{"formula": "Mg_5 on H-terminated Si(100)-(2×1), one H per dimer atom", "case": "lowest form found, unreacted with the surface", "xc": "rev-vdW-DF2", "remark": "the same calculation in r2SCAN+rVV10 missed its lab check; a larger cell may hold a lower, longer shape; rests on an intact structure that is metastable against reacting with the surface", "E_form per atom (vs. bulk metal) [eV]": 0.96, "cluster binding energy per atom with respect to atoms in vacuum (> 0 if bound) [eV]": 0.41, "dissociation energy into adsorbed 3-atom and 2-atom clusters [eV]": 0.19}